Calculated properties

monoclinic Ga₂O₃, Zr substituting for Ga neighboring Li substituting for Ga, charge 0, spin 1/2, on the Ga site with 4 O at a mean 1.84 Å and the Ga site with 6 O at a mean 2.00 Å, about C1 symmetry, nucleus: O with 3 Ga at 1.85 to 2.00 Å, 2.49 Å from the atom with the most spin by r2SCAN on HSE06 geometries (remark: in a test radical the isotropic part was over 25% off the all-electron value) => isotropic ¹⁷O hyperfine coupling a -41.1 MHz, axial ¹⁷O hyperfine coupling b (A∥ = a + 2b) -28.8 MHz
B1 MgO, Cu substituting for Mg, charge +1, spin 1, about Oh symmetry, nucleus: O with 1 Cu at 2.03 Å and 5 Mg at 2.11 to 2.21 Å, 2.03 Å from the atom with the most spin, mean of 6 alike by PBEsol on HSE06 geometries => isotropic ¹⁷O hyperfine coupling a -17.9 MHz, axial ¹⁷O hyperfine coupling b (A∥ = a + 2b) -13.4 MHz, quadrupole coupling eQVzz/h of ¹⁷O -4.36 MHz, net spin on the atom (in its Voronoi cell) 0.160 electrons